Computed values

Calculations on V₁₁Mo (Immm) (+0.75% uniaxial deformation along [010]) with r²SCAN yield a density of states within about 0.4 eV of the Fermi level of 1.482 states/eV per atom, an energy relative to the unstrained cell of 0.440 meV/atom and a uniaxial stress, positive in tension of 1.410 GPa. With r²SCAN, we obtain for RhAuCu₄ (Pmmm) a density of states within about 0.2 eV of the Fermi level of 0.691 states/eV per atom. With GGA-PBEsol, we obtain for Sr₄AuCu₃ (Pmm2) a density of states within about 0.2 eV of the Fermi level of 0.539 states/eV per atom. Calculations on MgCdZn₄Se₆ (Cm) with MACE-MPA-0 (machine-learned potential) (remark: without LO-TO splitting) yield a highest zone-center phonon frequency of 254 cm-1. With GGA-PBEsol, we obtain for Sc₃WHf₃N₈ (R3̄m) a density of states within about 0.4 eV of the Fermi level of 0.282 states/eV per atom. With EAM (force field), we obtain for Zr₂Ni₃Cu₃ (R32) a lowest optical phonon at the zone centre (negative if imaginary) of 62.22 cm⁻¹. Calculations on In₂GaS (Cmcm) (under biaxial strain of -2% in the (010) plane) with r²SCAN yield a lattice constant a of 4.061 Å, a lattice constant b of 21.79 Å, a lattice constant c of 3.959 Å, a density of 6.282 g/cm³, a mean distance to the nearest neighbour of 2.764 Å and a shortest distance from S to its first shell of neighbours of 2.676 Å. Calculations on AgHF₂ (silver hydrogen difluoride) (P6₃/mmc) (under biaxial strain of +2.4% in the (0001) plane) with HISS yield a calculated band gap of 4.7 eV.